## Ag3La3Si2Ge [P-62m]
r²SCAN results
formation energy: -0.61 eV atom⁻¹